Simulation summary

| crystal | symmetry | functional | remark | static k value (at 0 K) |
|---|---|---|---|---|
| rutile SnO2 | P42/mnm | DFT (PBEsol) | the same calculation in r2SCAN+rVV10 missed its lab check; the gap is narrow, which makes responses unsure | 12.5 |
| NdScO3 | Pnma | DFT-LDA | - | 23.7 |
| orthorhombic CdSnO3 | - | DFT-LDA | a very soft mode makes the permittivity uncertain along one axis | 48.0 |
| Ca4Sn3O10 | P21/c | r2SCAN+rVV10 with PBEsol's Born charges and ε∞ | the Ruddlesden-Popper cell can't hold tilts that may lower it | 14.1 |
| YScO3 | Pnma | r2SCAN+rVV10 with PBEsol's Born charges and ε∞ | - | 25.9 |
| rock-salt ZnO | - | r2SCAN+rVV10 with PBEsol's Born charges and ε∞ | - | 21.5 |
| orthorhombic LaYbO3 | Pnma | r2SCAN+rVV10 with PBEsol's Born charges and ε∞ | - | 30.1 |
| Ba2HfO4 | I4/mmm | DFT (PBEsol) | - | 34.9 |